SevenNet-0 (machine-learned potential) run on Zr2VN3 (Amm2) finished: formation energy = -1.15 eV/atom
rVV10 run on InGe2SbSe5 (P3m1) finished: formation energy = -0.29 eV/atom